Computed values

the sublimation 1/4 Zn4(dmae)4(Me)4(s) → ZnC5H13NO(g), molecular crystal, space group P42/n, 2 formula units per primitive cell by r2SCAN-D4//rev-vdW-DF2 (remark: the same calculation in rev-vdW-DF2 missed its lab check on differences between like compounds) -> static sublimation energy (no vibrations) 136.8 kJ/mol, sublimation enthalpy at 298 K 132.0 kJ/mol
beta-Si3N4 in P63/m, iridium interstitial, ground-state configuration in each charge state by DD-r2SCAN (remark: the supercell may bias an open shell's anisotropy; not checked against measurements) -> slope of the formation energy with tensile biaxial strain in the (001) plane (charge +1, Fermi level at the valence band top) -89 meV/%, slope of the formation energy with tensile strain under uniaxial stress along [100] (charge +1, Fermi level at the valence band top) -26 meV/%
Ta2Si in I4/mcm, tantalum vacancy by RPBE + defect scattering theory (remark: not checked against measurements; spin-orbit coupling would change it) -> residual resistivity in the dilute limit (averaged over directions) 58.1 μΩ cm per at.%
aminated monoclinic HfO2(001), with 3.8 bridging NH2 and 3.8 bridging OH per nm², recoil ejection of NH2 from the surface, 5.858 eV of recoil energy imparted along the outward normal to the entire NH2 moiety, attached via 2 N–Hf bonds with its N lying 0.82 Å beneath the topmost atom, 1.06 nm² simulation cell, 0 K, single run by r2SCAN molecular dynamics -> kinetic energy of the NH2 along the normal (at 6.54 fs) 4.83 eV, kinetic energy of the NH2 along the normal (at 13.57 fs) 3.28 eV, kinetic energy of the NH2 along the normal (at 22.39 fs) 1.98 eV, kinetic energy of the NH2 along the normal (at 34.17 fs) 1.09 eV, kinetic energy of the NH2 along the normal (at 50.67 fs) 0.65 eV, kinetic energy of the NH2 along the normal (at 70.17 fs) 0.49 eV
In2O3 (amorphous), In atom (bonded to 6 O; 2.76 Å from the defect) at an O vacancy holding two H (charge +2; as one H on metal and a hydroxyl; the missing O was bonded to 4 In; nearest metals In at 1.9 Å, In at 2.2 Å, In at 2.3 Å, In at 2.5 Å and In at 3.7 Å) by LAK on r2SCAN geometries (remark: such values missed their lab check, which had only other elements; a learned potential made the glass; the sign means little, as η is near 1) -> quadrupole coupling C_Q of ¹¹⁵In -202 MHz
second transition state in the aqueous cleavage of the Si-Si bond of SiH2(OH)-Si(SiH3)2GeH3 (a cluster model of SiGe) by OH⁻, 3 further explicit waters, etchant at 1 mol/L, associative path; at this point: Si-Si breaks by B3LYP-D4/C-PCM -> Si-Si distance (bond to the leaving group) 2.720 Å, magnitude of the imaginary frequency 104 cm-1
cubic zinc-blende AlN with 4.17% of the cations substituted by Ca and 4.17% by Ti, unstressed, disorder represented by a single Al44Ca2Ti2N48 quasirandom cell by LDA (remark: not checked against measurements) -> lattice constant a 4.384 Å
gaseous PH2(NH2)⁺, doublet, cation of: aminophosphine by ωB97X-D3(BJ) -> P-H distance (center to ligand) 1.405 Å, P-N distance 1.632 Å, H-P-H angle 109 degrees, H-P-N angle 107 degrees